Calculated properties

With r2SCAN meta-GGA, we obtain for Cr_Si at the Si core of the Frank partial bounding an intrinsic stacking fault in silicon carbide (space group P6₃mc) (4H polytype, Burgers vector 1/4[0001], line along ⟨11-20⟩, fault plane (0001), lowest core structure found, one defect per 12.3 Å of line) (remark: not checked against measurements) a transition level above the bulk valence band (0/-1, at the core) of 1.19 eV and a transition level above the bulk valence band (0/-1, in the bulk) of 2.22 eV.
With r2SCAN on r2SCAN+rVV10 geometries, we obtain for an O atom (in C2CoNO3; bonded to C; one of 2 alike) of the adsorbed product of the step Co(CO)3(NO) → Co(CO)2(NO)* + CO on hydroxylated monoclinic HfO2(-111), with 2.3 terminal OH and 2.3 bridging OH per nm² (coverage 0.76 per nm²) (remark: the product may have lower forms; less sure, as electrons probably drifted into a level that the hole pulls down) a Bader charge of O (with the core hole, counting its charge) of -0.68 e and an adsorbate's gain of Bader electrons with the core hole (which overstates the charge transfer) of 0.20.